{"compound": "tetragonal PdIn3Zn4 intermetallic", "space_group": "P4/mmm", "method": "DFT (PBEsol)", "volume [Å³ per atom]": 18.2}
{"compound": "orthorhombic ordered CaS0.2Se0.8", "space_group": "Immm", "method": "DFT (PBEsol)", "remark": "without LO-TO splitting", "highest-frequency Γ mode without LO–TO splitting [cm^-1]": 265}
{"compound": "rhombohedral ScZn3InO6 (scandium zinc indium oxide)", "space_group": "R3m", "method": "MACE-MPA-0 (machine-learned potential)", "remark": "without LO-TO splitting", "highest-frequency Γ mode without LO–TO splitting [cm^-1]": 609}
{"compound": "tetragonal SnAlSe (tin aluminum selenide)", "space_group": "P4/nmm", "method": "r2SCAN meta-GGA", "remark": "doubtful: it relaxed to a cell whose proportions differ from the given one's by over 8%", "mean density of states in a window of roughly ±0.2 eV centred on EF [states/eV per atom]": 0.339, "elastic stiffness c11 [GPa]": 50.39, "elastic stiffness c12 [GPa]": 42.88, "elastic stiffness c13 [GPa]": 21.08, "elastic stiffness c33 [GPa]": 45.80, "elastic stiffness c44 [GPa]": -12.85}